Computed values

We ran LDA on TiVC2 [Pmmm] and found that its DOS near E_F (about ±0.2 eV) is 0.552 states/eV per atom and its mean carrier speed at the Fermi energy is 4.156 10⁵ m/s.

When Cd3B2Pb3C2 [P-6m2, #187] is calculated with rVV10, the DOS near E_F (about ±0.2 eV) is 0.425 states/eV per atom.

We ran PBE on CrTaN2 [P4/mmm, #123] and found that its DOS near E_F (about ±0.2 eV) is 0.427 states/eV per atom, its mean carrier speed at the Fermi energy is 6.392 10⁵ m/s, its electron spin polarization in an energy window around E_F is 1.34 % and its maximum spin magnetic moment on a single atom is 2.292 Bohr magnetons.

We ran PBE on W5Mo2 [C2/m, #12] and found that its DOS near E_F (about ±0.2 eV) is 0.509 states/eV per atom.

We ran PBE on Zr3O [R-3c, #167] and found that its DOS near E_F (about ±0.2 eV) is 0.444 states/eV per atom.

When Li3In2 [R-3m] is calculated with PBE, the DOS near E_F (about ±0.2 eV) is 0.217 states/eV per atom.

We ran r2SCAN on TiSnO [P3m1, #156] and found that its DOS near E_F (about ±0.2 eV) is 0.421 states/eV per atom and its mean carrier speed at the Fermi energy is 4.507 10⁵ m/s.

We ran LDA on IrPd [P-3m1, #164] (keeping the NiPd lattice) and found that its DOS near E_F (about ±0.2 eV) is 0.932 states/eV per atom.

When RuNi6Al [P4/mmm, #123] (uniaxial strain ε = +1.6% along [110]) is calculated with LAK, the DOS near E_F (about ±0.2 eV) is 0.468 states/eV per atom, the electron spin polarization in an energy window around E_F is -42.91 % and the maximum spin magnetic moment on a single atom is 1.868 Bohr magnetons.

When W2MnFe [P4/mmm] is calculated with PBE, the DOS near E_F (about ±0.2 eV) is 1.099 states/eV per atom, the electron spin polarization in an energy window around E_F is 41.80 % and the maximum spin magnetic moment on a single atom is 1.837 Bohr magnetons.

We ran PBE on MnRu6Al [P4/mmm, #123] (keeping the MnNi6Al lattice) and found that its DOS near E_F (about ±0.2 eV) is 1.013 states/eV per atom, its electron spin polarization in an energy window around E_F is 3.20 % and its maximum spin magnetic moment on a single atom is 1.101 Bohr magnetons.

We ran PBE on CuO [P4_2/mmc, #131] (shear strain of +1.5% between the [110] and [001] directions) and found that its DOS near E_F (about ±0.2 eV) is 0.563 states/eV per atom, its mean carrier speed at the Fermi energy is 2.916 10⁵ m/s, its strain energy per atom is 0.101 meV atom⁻¹ and its shear stress is 0.204 GPa.

We ran PBEsol on HfVN2 [P4/mmm] and found that its DOS near E_F (about ±0.2 eV) is 0.722 states/eV per atom, its mean carrier speed at the Fermi energy is 4.298 10⁵ m/s, its G_H is 167.9 GPa, its Hill-averaged Young's modulus is 418.1 GPa, its C11 is 504.6 GPa and its C12 is 228.8 GPa.

When TiZr2NbSi4 [Pmmm, #47] is calculated with PBEsol, the DOS near E_F (about ±0.2 eV) is 0.501 states/eV per atom.

When MnFeCo4Ni2 [P3m1, #156] (biaxial ε_∥ = -2%, (0001) plane) is calculated with WC, the DOS near E_F (about ±0.2 eV) is 1.149 states/eV per atom, the electron spin polarization in an energy window around E_F is -25.76 % and the maximum spin magnetic moment on a single atom is 2.223 Bohr magnetons.

We ran PBE on a 2D slab of TaSe2 (uniaxial Δa/a_0 = +1.5%, with a the shortest lattice vector) and found that its DOS near E_F (about ±0.2 eV) is 0.809 states/eV per atom, its strain energy per atom is 2.032 meV atom⁻¹ and its in-plane uniaxial stress (+ tensile, − compressive) is 1.223 N/m.

We ran PBE on Hf6CoBi2 [P-62m, #189] (biaxial ε_∥ = -3%, (0001) plane) and found that its DOS near E_F (about ±0.2 eV) is 0.803 states/eV per atom, its strain energy per atom is 26.50 meV atom⁻¹ and its avg. in-plane stress (+ = tension) is -6.643 GPa.

We ran vdW-DF-cx on InGa2SbBi2 [P3m1, #156] (biaxial ε_∥ = +1.5%, (0001) plane) and found that its DOS near E_F (about ±0.2 eV) is 0.077 states/eV per atom, its strain energy per atom is 4.209 meV atom⁻¹ and its avg. in-plane stress (+ = tension) is 1.225 GPa.

We ran r²SCAN+rVV10 on WAs2 [I4/mmm] and found that its DOS near E_F (about ±0.2 eV) is 0.675 states/eV per atom and its mean carrier speed at the Fermi energy is 5.316 10⁵ m/s.

We ran PBE on Cd3In2 [P-3m1, #164] (keeping the Au3In2 lattice) (remark: doubtful: the k-mesh, or the interpolation on it, may be too coarse) and found that its DOS near E_F (about ±0.2 eV) is 0.264 states/eV per atom.

When SrBaRu2O6 [P4/mmm, #123] is calculated with PBE (remark: doubtful), the DOS near E_F (about ±0.2 eV) is 0.475 states/eV per atom and the maximum spin magnetic moment on a single atom is 1.178 Bohr magnetons.

We ran PBE on NbMoN2 [Pmm2] and found that its DOS near E_F (about ±0.2 eV) is 0.404 states/eV per atom and its mean carrier speed at the Fermi energy is 4.483 10⁵ m/s.

Experiment gives Mn (I-43m) a shear modulus of 76.49 GPa. Experiment gives Mn (complex cubic, I-43m) a Young's modulus of 201 GPa. We ran r2SCAN on Mn [Fm-3m, #225] and found that its DOS near E_F (about ±0.2 eV) is 1.321 states/eV per atom, its mean carrier speed at the Fermi energy is 4.311 10⁵ m/s, its G_H is 138.3 GPa, its Hill-averaged Young's modulus is 361.1 GPa, its C11 is 424.1 GPa and its C12 is 251.9 GPa.

We ran PW91 on TaNb2C3 [Immm, #71] ((100)-plane biaxial strain: -3.6%, cell clamped out of plane) and found that its DOS near E_F (about ±0.2 eV) is 0.316 states/eV per atom.